DFT results

(0 0 1)-oriented Ga2Mn5B2 surface (space group #64), outermost layer MnGa2, subsurface B and, on the other side, outermost layer B, subsurface 2 Mn | r²SCAN | mean surface energy 2.06 J/m² | mean tensile surface stress averaged over directions 1.3 N/m
(1 0 0)-oriented Cr2Sm2C3 surface (space group #12), outermost layer Sm, subsurface Cr and, on the other side, outermost layer C, subsurface Sm | r²SCAN | mean surface energy 1.93 J/m² | mean tensile surface stress averaged over directions 1.0 N/m
(1 0 0)-oriented Ga2IrSc3 surface (space group #123), outermost layer 3 Sc, subsurface IrGa2 and, on the other side, outermost layer IrGa2, subsurface 3 Sc | r²SCAN | mean surface energy 1.87 J/m² | mean tensile surface stress averaged over directions 0.7 N/m
TmAl2 (space group Fd-3m), (100) surface, ending in Tm over 2 Al and, on the other side, ending in 2 Al over Tm | r²SCAN | mean surface energy 1.63 J/m² | mean tensile surface stress averaged over directions 1.5 N/m
(1 0 0)-oriented La4Sb3 surface (space group #220), outermost layer half a plane of La, subsurface Sb and, on the other side, outermost layer half a plane of La, subsurface 2 Sb | r2SCAN+rVV10 | mean surface energy 1.01 J/m² | mean tensile surface stress averaged over directions 0.3 N/m
(0 1 0)-oriented Nb5Ge surface (space group #65), outermost layer NbGe, subsurface Nb and, on the other side, outermost layer Nb, subsurface Nb and Nb | r²SCAN | mean surface energy 1.85 J/m² | mean tensile surface stress averaged over directions 3.4 N/m
(0 0 1)-oriented Al3FeSi2 surface (space group #60), outermost layer Al, subsurface Al and Si and, on the other side, outermost layer Al, subsurface Si | r²SCAN | mean surface energy 1.43 J/m² | mean tensile surface stress averaged over directions 2.2 N/m
(10-11)-oriented C14 Os2Y surface, outermost layer Os, subsurface YOs and, on the other side, outermost layer YOs, subsurface Y | r²SCAN | mean surface energy 2.31 J/m² | mean tensile surface stress averaged over directions 3.1 N/m